- zinc-blende GaAs, Co interstitial: DD-RSH-CAM minimum Co–As interatomic distance in charge state +2 2.51 Å, minimum Co–Ga interatomic distance in charge state +1 2.56 Å